Calculations on the aqueous cleavage of the Si-N bond of Si(NH2)2F-NH2 (a cluster model of silicon nitride) by water (3 further explicit waters, in pure water, associative path) with LC-ωPBE-D3(BJ)/SMD//B3LYP-D4 (remark: this method missed its lab check) yield a G_rel of the reactant complex (RC) at 25 °C, with the infinitely separated reactants set to zero of 16.5 kJ mol⁻¹, a ΔG_TS1 relative to the sum of the isolated reactants (Si–O bond making, T = 25 °C) of 45.0 kJ mol⁻¹, a Gibbs free energy of the first intermediate (adduct) relative to the separated reactants at 25 °C of 42.7 kJ mol⁻¹, a free energy of the second transition state (3 hydrogen transfers) with respect to the isolated reactants at 25 °C of 60.6 kJ mol⁻¹, a relative Gibbs energy of the adduct INT2 (25 °C, separated reactants as zero) of -28.2 kJ mol⁻¹ and a free energy of the third transition state (Si-N bond breaking) with respect to the isolated reactants at 25 °C of 2.3 kJ mol⁻¹. Calculations on aqueous-phase rupture of the Si–O linkage in Si(OSiH3)(OH)2-OSiH3, a cluster mimicking SiO2, by OH⁻ in the presence of N(CH3)4⁺ (extra explicit H2O: 3, etchant: 1 mol/L, preassociated, mechanism: associative) with r2SCAN-D4/SMD//B3LYP-D4 (remark: this method missed its lab check) yield a G_rel of the reactant complex (RC) at 25 °C, with the infinitely separated reactants set to zero of -29.8 kJ mol⁻¹, a ΔG‡(TS1) vs. separated reactants (Si–O formation + H transfer, 25 °C) of 28.0 kJ mol⁻¹, a free energy ΔG of the reaction intermediate referenced to infinitely separated reactants (adduct, 25 °C) of -1.5 kJ mol⁻¹, a G_rel(TS2) at 25 °C (Si–O bond rupture, isolated reactants = 0) of 21.1 kJ mol⁻¹ and a free energy of the product complex with respect to the isolated reactants at 25 °C of -29.5 kJ mol⁻¹. With r2SCAN-D4/SMD//B3LYP-D4, we obtain for Nb–N bond cleavage in NbO(OH)2-NHNbO(OH)2 (a cluster model of an oxidized niobium nitride surface) by HCl in aqueous solution (3 more waters included explicitly, 1 mol dm⁻³ etchant with its components already associated, metal first takes up the new ligand) (remark: this method missed its lab check; includes the metal's uptake of water; the metal may hold too few waters; forms with a further bridge, which can be much lower, were left out) a G_rel of the reactant complex (RC) at 25 °C, with the infinitely separated reactants set to zero of -74.1 kJ mol⁻¹, a ΔG_TS1 relative to the sum of the isolated reactants (Nb–Cl bond making, T = 25 °C) of -49.2 kJ mol⁻¹, a G_rel of the intermediate after coordination of a new non-water ligand to the metal and before bond cleavage (25 °C, reference: separated reactants) of -77.2 kJ mol⁻¹ and a free energy of the product complex with respect to the isolated reactants at 25 °C of -119.7 kJ mol⁻¹. Calculations on the aqueous cleavage of the In-O bond of InF2(H2O)-OIn(OH)2(H2O) (a cluster model of In2O3) by HF (3 further explicit waters, etchant at 1 mol/L, a path on which the metal first binds the new group) with ωB97M-V/SMD//B3LYP-D4 (remark: this method missed its lab check; includes the metal's uptake of water; the metal may hold too few waters; forms with a further bridge, which can be much lower, were left out) yield a G_rel of the reactant complex (RC) at 25 °C, with the infinitely separated reactants set to zero of -62.5 kJ mol⁻¹, a ΔG_TS1 relative to the sum of the isolated reactants (In–F bond making, T = 25 °C) of -46.6 kJ mol⁻¹, a G_rel of the intermediate after coordination of a new non-water ligand to the metal and before bond cleavage (25 °C, reference: separated reactants) of -103.8 kJ mol⁻¹, a free-energy change from the separated reactants to the second transition state (In–O bond scission accompanied by hydrogen transfer) at 25 °C of -52.7 kJ mol⁻¹ and a free energy of the product complex with respect to the isolated reactants at 25 °C of -57.5 kJ mol⁻¹. With r2SCAN-D4/SMD//B3LYP-D4, we obtain for the aqueous cleavage of the Si-Si bond of Si(OH)2F-SiH3 (a cluster model of silicon) by HF (3 further explicit waters, etchant at 1 mol/L, associative path) (remark: this method missed its lab check) a G_rel of the reactant complex (RC) at 25 °C, with the infinitely separated reactants set to zero of 8.3 kJ mol⁻¹, a Gibbs activation energy ΔG‡ of TS1 measured from the separate reactants (2 H transfers with formation of the Si-F bond, 25 °C) of 28.6 kJ mol⁻¹, a free energy ΔG of the reaction intermediate referenced to infinitely separated reactants (adduct, 25 °C) of 15.9 kJ mol⁻¹, a relative Gibbs energy of TS2 at 25 °C (Si-Si bond cleavage and 3 H transfers, separated reactants = 0) of 76.5 kJ mol⁻¹ and a free energy of the product complex with respect to the isolated reactants at 25 °C of -111.8 kJ mol⁻¹. With LC-ωPBE-D3(BJ)/SMD//B3LYP-D4, we obtain for aqueous-phase scission of the tantalum–oxygen bond in TaO(OH)2-OTaO(OH)2 (a molecular model for Ta2O5) by H2O2 (whose oxygen–oxygen bond stays intact) (3 additional explicit waters, etchant concentration 1 mol/L, via initial coordination of the entering group to the metal) (remark: this method missed its lab check; includes the metal's uptake of water; the metal may hold too few waters; forms with a further bridge, which can be much lower, were left out) a G_rel of the reactant complex (RC) at 25 °C, with the infinitely separated reactants set to zero of -69.6 kJ mol⁻¹, a ΔG_TS1 relative to the sum of the isolated reactants (Ta–O bond making, T = 25 °C) of -50.8 kJ mol⁻¹, a relative Gibbs energy of intermediate 1 (bond intact, new group other than H2O on the metal center, 25 °C, separated reactants = 0) of -53.3 kJ mol⁻¹, a Gibbs free energy change at 25 °C from the separated reactants to the second intermediate, with the bond intact and a new non-water ligand on the metal center of -75.6 kJ mol⁻¹, a G_rel of TS3 (Ta–O formation + H transfer, 25 °C, zero at isolated reactants) of -49.8 kJ mol⁻¹ and a ΔG of INT3 vs. separated reactants (bond intact, new ligand other than H2O on the metal, 25 °C) of -104.4 kJ mol⁻¹. With r2SCAN-D4/SMD//B3LYP-D4, we obtain for the aqueous cleavage of the Si-N bond of Si(NH2)3-NH2 (a cluster model of silicon nitride) by acid hydrolysis with H3O⁺ (3 further explicit waters, etchant at 1 mol/L, associative path) (remark: this method missed its lab check) a G_rel of the reactant complex (RC) at 25 °C, with the infinitely separated reactants set to zero of -32.6 kJ mol⁻¹, a ΔG_TS1 relative to the sum of the isolated reactants (Si–O bond making, T = 25 °C) of -6.4 kJ mol⁻¹, a Gibbs free energy of the first intermediate (adduct) relative to the separated reactants at 25 °C of -26.6 kJ mol⁻¹, a free energy of the second transition state (3 hydrogen transfers) with respect to the isolated reactants at 25 °C of -25.1 kJ mol⁻¹, a relative Gibbs energy of the adduct INT2 (25 °C, separated reactants as zero) of -98.1 kJ mol⁻¹ and a free energy of the third transition state (Si-N bond breaking) with respect to the isolated reactants at 25 °C of -56.9 kJ mol⁻¹. With ωB97M-V/SMD//B3LYP-D4, we obtain for the splitting of the silicon model compound SiH2(OH)-SiH2OH at the Si-Si bond by the OH⁻ anion in water (associative attack at 1 molar etchant, with 3 more water molecules included explicitly) (remark: this method missed its lab check) a G_rel of the reactant complex (RC) at 25 °C, with the infinitely separated reactants set to zero of -17.4 kJ mol⁻¹, a ΔG‡(TS1) vs. separated reactants (Si–O formation + H transfer, 25 °C) of 21.3 kJ mol⁻¹, a Gibbs free energy of the first intermediate (adduct) relative to the separated reactants at 25 °C of 9.2 kJ mol⁻¹, a G(TS2) − G(separated reactants) for the Si–Si bond-breaking step at 25 °C of 25.4 kJ mol⁻¹, a G(INT2) − G(separated reactants) at 25 °C (bond broken, new group on the center) of -5.8 kJ mol⁻¹ and a Gibbs free energy of TS3 (H transfer) relative to the separated reactants at 25 °C of -0.3 kJ mol⁻¹. With ωB97M-V/SMD//B3LYP-D4, we obtain for the aqueous cleavage of the Si-Cl bond of SiH3-Cl by water (3 further explicit waters, in pure water, associative path) (remark: this method missed its lab check) a G_rel of the reactant complex (RC) at 25 °C, with the infinitely separated reactants set to zero of 20.1 kJ mol⁻¹, a free energy ΔG of the reaction intermediate referenced to infinitely separated reactants (adduct, 25 °C) of 13.9 kJ mol⁻¹, a free-energy change from the separated reactants to the second transition state (Si–Cl bond scission accompanied by hydrogen transfer) at 25 °C of 22.2 kJ mol⁻¹ and a free energy of the product complex with respect to the isolated reactants at 25 °C of -3.2 kJ mol⁻¹. Calculations on Si nitride Si-N scission by NH3 (SiF3-NHSiH3 cluster, aqueous phase) (associative attack at 1 molar etchant, with 3 more water molecules included explicitly) with LC-ωPBE-D3(BJ)/SMD//B3LYP-D4 (remark: this method missed its lab check) yield a G_rel of the reactant complex (RC) at 25 °C, with the infinitely separated reactants set to zero of 46.5 kJ mol⁻¹, a Gibbs free energy of the first intermediate (adduct) relative to the separated reactants at 25 °C of -38.6 kJ mol⁻¹, a G_rel of the 2nd TS (H transfer, 25 °C, reference: reactants at infinite separation) of -4.1 kJ mol⁻¹, a relative Gibbs energy of the adduct INT2 (25 °C, separated reactants as zero) of -18.2 kJ mol⁻¹, a G(TS3, Si-N forming) − G(separated reactants) at 25 °C of 14.7 kJ mol⁻¹ and a relative Gibbs energy of intermediate 3 (adduct, 25 °C, separated reactants = 0) of -43.0 kJ mol⁻¹. Calculations on HF2⁻ attack on a Sc(OH)2(H2O)-NHSc(OH)2(H2O) cluster representing ScN with Sc–N bond rupture in aqueous medium (3 additional explicit waters, etchant concentration 1 mol/L, via initial coordination of the entering group to the metal) with ωB97M-V/C-PCM//B3LYP-D4 (remark: this method missed its lab check; includes the metal's uptake of water; the metal may hold too few waters; forms with a further bridge, which can be much lower, were left out) yield a G_rel of the reactant complex (RC) at 25 °C, with the infinitely separated reactants set to zero of -96.4 kJ mol⁻¹, a ΔG_TS1 relative to the sum of the isolated reactants (Sc–F bond making, T = 25 °C) of -77.8 kJ mol⁻¹, a relative Gibbs energy of intermediate 1 (bond intact, new group other than H2O on the metal center, 25 °C, separated reactants = 0) of -135.6 kJ mol⁻¹, a Gibbs free energy of TS2 (Sc–F bond formation) relative to the separated reactants at 25 °C of -82.4 kJ mol⁻¹, a Gibbs free energy change at 25 °C from the separated reactants to the second intermediate, with the bond intact and a new non-water ligand on the metal center of -156.4 kJ mol⁻¹ and a Gibbs free energy of TS3 (Sc-N bond cleavage and H transfer) relative to the separated reactants at 25 °C of -100.3 kJ mol⁻¹. Calculations on the aqueous cleavage of the Sn-O bond of Sn(OH)3-OZn(OH)(H2O)2 (a cluster model of an oxide of In, Ga, Zn or Sn, such as IGZO or ITO) by HF2⁻ (3 additional explicit waters, etchant concentration 1 mol/L, via initial coordination of the entering group to the metal) with PBE0-D3(BJ)/SMD//B3LYP-D4 (remark: this method missed its lab check; includes the metal's uptake of water; the metal may hold too few waters; forms with a further bridge, which can be much lower, were left out) yield a G_rel of the reactant complex (RC) at 25 °C, with the infinitely separated reactants set to zero of -76.1 kJ mol⁻¹, a ΔG_TS1 relative to the sum of the isolated reactants (Sn–F bond making, T = 25 °C) of -59.4 kJ mol⁻¹, a relative Gibbs energy of intermediate 1 (bond intact, new group other than H2O on the metal center, 25 °C, separated reactants = 0) of -109.4 kJ mol⁻¹, a Gibbs free energy change at 25 °C from the separated reactants to the second intermediate, with the bond intact and a new non-water ligand on the metal center of -71.9 kJ mol⁻¹, a free energy of the third transition state (Sn-O bond breaking) with respect to the isolated reactants at 25 °C of -66.1 kJ mol⁻¹ and a free energy of the product complex with respect to the isolated reactants at 25 °C of -108.1 kJ mol⁻¹. Calculations on aqueous-phase scission of the silicon–oxygen bond in Si(OSiH3)F2-OSiH3 (a molecular model for SiO2) by H2O2 (whose oxygen–oxygen bond stays intact) (associative attack at 1 molar etchant, with 3 more water molecules included explicitly) with PBE0-D3(BJ)/SMD//B3LYP-D4 (remark: this method missed its lab check) yield a G_rel of the reactant complex (RC) at 25 °C, with the infinitely separated reactants set to zero of 34.4 kJ mol⁻¹, a free energy ΔG of the reaction intermediate referenced to infinitely separated reactants (adduct, 25 °C) of 57.3 kJ mol⁻¹, a free-energy change from the separated reactants to the second transition state (Si–O bond scission accompanied by hydrogen transfer) at 25 °C of 77.8 kJ mol⁻¹ and a free energy of the product complex with respect to the isolated reactants at 25 °C of 62.5 kJ mol⁻¹. Calculations on rupture of the silicon–oxygen bond of the low-k organosilicate model compound Si(OSiH3)2(CH3)-OSiH3 by H2SO4 in an aqueous medium (extra explicit H2O: 3, etchant: 1 mol/L, preassociated, mechanism: associative) with PBE0-D3(BJ)/SMD//B3LYP-D4 (remark: this method missed its lab check) yield a G_rel of the reactant complex (RC) at 25 °C, with the infinitely separated reactants set to zero of 30.6 kJ mol⁻¹, a ΔG‡(TS1) vs. separated reactants (Si–O formation + H transfer, 25 °C) of 88.4 kJ mol⁻¹, a free energy ΔG of the reaction intermediate referenced to infinitely separated reactants (adduct, 25 °C) of 83.1 kJ mol⁻¹, a free-energy change from the separated reactants to the second transition state (Si–O bond scission accompanied by hydrogen transfer) at 25 °C of 85.9 kJ mol⁻¹ and a free energy of the product complex with respect to the isolated reactants at 25 °C of 32.0 kJ mol⁻¹. With ωB97M-V/SMD//B3LYP-D4, we obtain for the SiH(GeH3)2-SiH3 + HF reaction in water (Si-Si cleavage, SiGe cluster model) (3 more waters included explicitly, 1 mol dm⁻³ etchant, proceeds directly with no adduct) (remark: this method missed its lab check) a G_rel of the reactant complex (RC) at 25 °C, with the infinitely separated reactants set to zero of 29.6 kJ mol⁻¹, an activation free energy with respect to the isolated reactants at 25 °C (Si–Si scission with Si–F formation and 3 H transfers) of 119.0 kJ mol⁻¹ and a free energy of the product complex with respect to the isolated reactants at 25 °C of -43.9 kJ mol⁻¹. With LC-ωPBE-D3(BJ)/SMD//B3LYP-D4, we obtain for the rupture of the Ge–N bond of Ge(OH)3-NH2 (a molecular model of the oxidised surface of germanium nitride) by the OH⁻ anion in water (associative attack at 1 molar etchant, with 3 more water molecules included explicitly) (remark: this method missed its lab check) a G_rel of the reactant complex (RC) at 25 °C, with the infinitely separated reactants set to zero of 5.8 kJ mol⁻¹, a ΔG‡(TS1) vs. separated reactants (Ge–O formation + H transfer, 25 °C) of 33.8 kJ mol⁻¹, a Gibbs free energy of the first intermediate (adduct) relative to the separated reactants at 25 °C of 2.1 kJ mol⁻¹, a G_rel of the 2nd TS (H transfer, 25 °C, reference: reactants at infinite separation) of 19.7 kJ mol⁻¹, a relative Gibbs energy of the adduct INT2 (25 °C, separated reactants as zero) of 5.5 kJ mol⁻¹ and a Gibbs free energy of TS3 (H transfer) relative to the separated reactants at 25 °C of 4.3 kJ mol⁻¹. With PBE0-D3(BJ)/SMD//B3LYP-D4, we obtain for the aqueous cleavage of the Si-O bond of C6H18O3Si3 (SMILES C[Si]1(C)O[Si](C)(C)[O:2][Si:1](C)(C)O1, between its mapped atoms) by OH⁻ (3 further explicit waters, etchant at 1 mol/L, associative path) (remark: this method missed its lab check) a G_rel of the reactant complex (RC) at 25 °C, with the infinitely separated reactants set to zero of 42.2 kJ mol⁻¹, a ΔG_TS1 relative to the sum of the isolated reactants (Si–O bond making, T = 25 °C) of 71.9 kJ mol⁻¹, a free energy ΔG of the reaction intermediate referenced to infinitely separated reactants (adduct, 25 °C) of 63.8 kJ mol⁻¹, a G_rel(TS2) at 25 °C (Si–O bond rupture, isolated reactants = 0) of 74.0 kJ mol⁻¹ and a free energy of the product complex with respect to the isolated reactants at 25 °C of 0.6 kJ mol⁻¹. With r2SCAN-D4/SMD//B3LYP-D4, we obtain for the aqueous cleavage of the Si-N bond of Si(OH)3-NHSi(OH)3 (a cluster model of silicon nitride) by HF (3 further explicit waters, etchant at 1 mol/L, associative path) (remark: this method missed its lab check) a G_rel of the reactant complex (RC) at 25 °C, with the infinitely separated reactants set to zero of 8.8 kJ mol⁻¹, a ΔG_TS1 relative to the sum of the isolated reactants (Si–F bond making, T = 25 °C) of 35.1 kJ mol⁻¹, a free energy ΔG of the reaction intermediate referenced to infinitely separated reactants (adduct, 25 °C) of -19.0 kJ mol⁻¹, a G_rel(TS2) at 25 °C (Si–N bond rupture, isolated reactants = 0) of -11.2 kJ mol⁻¹ and a free energy of the product complex with respect to the isolated reactants at 25 °C of -50.8 kJ mol⁻¹. With PBE0-D3(BJ)/SMD//B3LYP-D4, we obtain for the aqueous cleavage of the Y-O bond of Y(OH)F(H2O)-OY(OH)2(H2O) (a cluster model of Y2O3) by HF with H3O⁺ (3 further explicit waters, etchant at 1 mol/L, its parts already together, a path on which the metal first binds the new group) (remark: this method missed its lab check; includes the metal's uptake of water; the metal may hold too few waters; forms with a further bridge, which can be much lower, were left out) a G_rel of the reactant complex (RC) at 25 °C, with the infinitely separated reactants set to zero of -158.8 kJ mol⁻¹, a ΔG_TS1 relative to the sum of the isolated reactants (Y–F bond making, T = 25 °C) of -151.9 kJ mol⁻¹, a G_rel of the intermediate after coordination of a new non-water ligand to the metal and before bond cleavage (25 °C, reference: separated reactants) of -201.5 kJ mol⁻¹ and a free energy of the product complex with respect to the isolated reactants at 25 °C of -161.8 kJ mol⁻¹. With ωB97M-V/SMD//B3LYP-D4, we obtain for the reaction Ge(SiH3)(OH)2-SiH3 + HO2⁻ (aq, Ge-Si cleavage, anion O-O bond kept, SiGe cluster model) (associative attack at 1 molar etchant, with 3 more water molecules included explicitly) (remark: this method missed its lab check) a G_rel of the reactant complex (RC) at 25 °C, with the infinitely separated reactants set to zero of 9.3 kJ mol⁻¹, a free energy ΔG of the reaction intermediate referenced to infinitely separated reactants (adduct, 25 °C) of 10.5 kJ mol⁻¹, a free-energy change from the separated reactants to the second transition state (Ge–Si bond scission accompanied by hydrogen transfer) at 25 °C of 88.5 kJ mol⁻¹ and a free energy of the product complex with respect to the isolated reactants at 25 °C of -14.9 kJ mol⁻¹. With ωB97M-V/C-PCM//B3LYP-D4, we obtain for OH⁻-induced silicon–oxygen bond cleavage in SiF3–OB(OH)3⁻ (a molecular model of borosilicate glass) in aqueous medium (associative attack at 1 molar etchant, with 3 more water molecules included explicitly) (remark: this method missed its lab check; continuum solvation is poor at so high a charge) a G_rel of the reactant complex (RC) at 25 °C, with the infinitely separated reactants set to zero of 35.9 kJ mol⁻¹, a ΔG‡(TS1) vs. separated reactants (Si–O formation + H transfer, 25 °C) of 43.6 kJ mol⁻¹, a Gibbs free energy of the first intermediate (adduct) relative to the separated reactants at 25 °C of -44.7 kJ mol⁻¹, a Gibbs free energy of TS2 (Si–O bond formation) relative to the separated reactants at 25 °C of -2.5 kJ mol⁻¹, a relative Gibbs energy of the adduct INT2 (25 °C, separated reactants as zero) of -10.1 kJ mol⁻¹ and a relative free energy of TS3 (2 H transfers, 25 °C, isolated reactants = 0) of 16.9 kJ mol⁻¹. Calculations on Si nitride Si-N scission by H3PO4 (Si(NH2)2F-NHSiH3 cluster, aqueous phase) (no further explicit waters, etchant at 1 mol/L, associative path) with DLPNO-CCSD(T)/CBS//B3LYP-D4 plus ωB97M-V/SMD solvation (remark: this method missed its lab check) yield a G_rel of the reactant complex (RC) at 25 °C, with the infinitely separated reactants set to zero of -2.5 kJ mol⁻¹, a ΔG_TS1 relative to the sum of the isolated reactants (Si–O bond making, T = 25 °C) of 3.5 kJ mol⁻¹, a Gibbs free energy of the first intermediate (adduct) relative to the separated reactants at 25 °C of -43.3 kJ mol⁻¹, a G_rel of the 2nd TS (H transfer, 25 °C, reference: reactants at infinite separation) of -25.1 kJ mol⁻¹, a relative Gibbs energy of the adduct INT2 (25 °C, separated reactants as zero) of -51.5 kJ mol⁻¹ and a free energy of the third transition state (Si-N bond breaking) with respect to the isolated reactants at 25 °C of -15.3 kJ mol⁻¹. With DLPNO-CCSD(T)/CBS//B3LYP-D4 plus ωB97M-V/SMD solvation, we obtain for Si-O bond breaking by liquid water in a cluster model of HSQ (SiH(OH)2-OSiH3) (in neat water with 3 additional explicit waters, associative route) (remark: this method missed its lab check) a G_rel of the reactant complex (RC) at 25 °C, with the infinitely separated reactants set to zero of 15.6 kJ mol⁻¹, a free energy ΔG of the reaction intermediate referenced to infinitely separated reactants (adduct, 25 °C) of 90.9 kJ mol⁻¹ and a free energy of the product complex with respect to the isolated reactants at 25 °C of 25.8 kJ mol⁻¹. Calculations on the aqueous cleavage of the Si-O bond of Si(C(CH3)3)(OH)2-OSiH3 (a cluster model of a low-k film or a silane's monolayer) by OH⁻ (associative attack at 1 molar etchant, with 3 more water molecules included explicitly) with ωB97M-V/SMD//B3LYP-D4 (remark: this method missed its lab check) yield a G_rel of the reactant complex (RC) at 25 °C, with the infinitely separated reactants set to zero of -13.3 kJ mol⁻¹, a ΔG_TS1 relative to the sum of the isolated reactants (Si–O bond making, T = 25 °C) of 60.9 kJ mol⁻¹, a free energy ΔG of the reaction intermediate referenced to infinitely separated reactants (adduct, 25 °C) of 38.1 kJ mol⁻¹, a G_rel(TS2) at 25 °C (Si–O bond rupture, isolated reactants = 0) of 50.2 kJ mol⁻¹ and a free energy of the product complex with respect to the isolated reactants at 25 °C of -7.7 kJ mol⁻¹.